| Crystal | Symmetry | Theory | Net magnetic moment [μB per atom] |
|---|---|---|---|
| Tl5Pt3K2 | P6/mmm, #191 | DFT (r2SCAN) | 0.0 |